Simulation summary

When the reaction NH2N* → NHN* + H* on Rh(100) is calculated with rev-vdW-DF2, the N-H bond length in the transition state (breaking bond) is 1.38 Å, the TS imaginary mode frequency with a frozen slab (absolute value) is 1099 cm^-1, the total net Bader charge of the adsorbed species in the TS geometry is -0.49 e and the ZPE(TS) − ZPE(reactant state) is -0.13 eV.

We ran rev-vdW-DF2 on NH* + O* → OH* + N* on an Hf/N-terminated HfN(100) slab and found that its N-H bond length in the transition state (breaking bond) is 1.41 Å, its H-O bond length in the transition state (forming bond) is 1.21 Å, its TS imaginary mode frequency with a frozen slab (absolute value) is 1279 cm^-1, its total net Bader charge of the adsorbed species in the TS geometry is -2.08 e and its ZPE(TS) − ZPE(reactant state) is -0.10 eV.

When Mo(NH₃)(PF₃)₅* decomposition to Mo(NH₂)(PF₃)₅* + H* over Mo/N-terminated β-Mo₂N(001) is calculated with rev-vdW-DF2, the N-H bond length in the transition state (breaking bond) is 1.43 Å, the TS imaginary mode frequency with a frozen slab (absolute value) is 1321 cm^-1, the total net Bader charge of the adsorbed species in the TS geometry is -0.65 e and the ZPE(TS) − ZPE(reactant state) is -0.19 eV.